Computed values

With optB88-vdW+SOC, we obtain for ZrVS3Se (Pm) (-1.5% uniaxial strain along [010]) a density of states within about 0.2 eV of the Fermi level of 0.494 states/eV per atom, a largest spin moment on one atom of 1.091 μB and a largest orbital moment on one atom, in size of 0.026 μB.
Calculations on ordered Ta$_2$Al$_{0.5}$Ga$_{0.5}$ (#65) with DFT (PBEsol) yield a density of states within about 0.2 eV of the Fermi level of 0.888 states/eV per atom.
Calculations on Ba$_3$Mg$_3$In$_2$Ga (#189) (biaxial ε$_∥$ = +1%, (11$\bar{2}$0) plane) with HSE03 yield a density of states within about 0.2 eV of the Fermi level of 0.833 states/eV per atom, an energy relative to the unstrained cell of 0.741 meV/atom and a mean in-plane stress, positive in tension of 0.418 GPa.
Calculations on La$_2$InSi$_2$ (#12) (constrained to the La$_2$CdSi$_2$ lattice) with DFT (PBEsol) yield a density of states within about 0.2 eV of the Fermi level of 0.480 states/eV per atom.
Calculations on Sr$_3$C (#67) (P = 1.5 GPa) with hybrid DFT (HSE06) yield a density of states within about 0.2 eV of the Fermi level of 0.696 states/eV per atom.
Calculations on Hf$_2$CoMg (#216) with WC yield a density of states within about 0.2 eV of the Fermi level of 1.299 states/eV per atom, a mean Fermi velocity of 1.607 10⁵ m/s, a spin polarisation near the Fermi level of 21.24 % and a largest spin moment on one atom of 0.318 μB.
Calculations on Hf$_4$Ru$_5$Zn (#123) with DFT (r2SCAN) yield a density of states within about 0.2 eV of the Fermi level of 0.329 states/eV per atom, a shear modulus (Hill average) of 104.7 GPa, a Young's modulus (Hill average) of 268.8 GPa, an elastic constant C11 of 381.7 GPa, an elastic constant C12 of 126.1 GPa and an elastic constant C13 of 114.2 GPa.
With LAK, we obtain for ScPt$_5$As (#123) (constrained to the YPt$_5$As lattice) a density of states within about 0.2 eV of the Fermi level of 0.244 states/eV per atom.
Calculations on BaPd$_3$Ge (#74) with r²SCAN-L yield a density of states within about 0.2 eV of the Fermi level of 0.446 states/eV per atom.
With DFT (PBEsol), we obtain for TaRuCo$_2$ (#139) (biaxial ε$_∥$ = +0.8%, (001) plane) a density of states within about 0.2 eV of the Fermi level of 0.877 states/eV per atom, a mean Fermi velocity of 2.833 10⁵ m/s, an energy relative to the unstrained cell of 2.375 meV/atom and a mean in-plane stress, positive in tension of 3.716 GPa.
With DFT (PBEsol), we obtain for TiIrCuIn (#216) (biaxial ε$_∥$ = +1.6%, (111) plane) a density of states within about 0.2 eV of the Fermi level of 0.854 states/eV per atom, a mean Fermi velocity of 2.837 10⁵ m/s, an energy relative to the unstrained cell of 6.389 meV/atom and a mean in-plane stress, positive in tension of 4.296 GPa.
With DFT (r2SCAN), we obtain for Au$_3$Mg (#139) a density of states within about 0.2 eV of the Fermi level of 0.282 states/eV per atom and a mean Fermi velocity of 12.34 10⁵ m/s.
With hybrid DFT (HSE06), we obtain for HgS (Pm-3m) a density of states within about 0.2 eV of the Fermi level of 0.514 states/eV per atom and a mean Fermi velocity of 7.674 10⁵ m/s.
Calculations on Zr$_5$Cu$_2$In (#139) with WC yield a density of states within about 0.2 eV of the Fermi level of 0.864 states/eV per atom.
Calculations on ordered V$_3$Sn$_{0.5}$Si$_{0.5}$ (#200) with DFT (PBEsol) yield a density of states within about 0.2 eV of the Fermi level of 1.416 states/eV per atom, a shear modulus (Hill average) of 65.04 GPa, a Young's modulus (Hill average) of 175.2 GPa, an elastic constant C11 of 285.2 GPa, an elastic constant C12 of 142.6 GPa and an elastic constant C44 of 61.16 GPa.
Calculations on Pt$_2$RhCoAl$_4$ (#65) with BLYP yield a density of states within about 0.2 eV of the Fermi level of 0.331 states/eV per atom.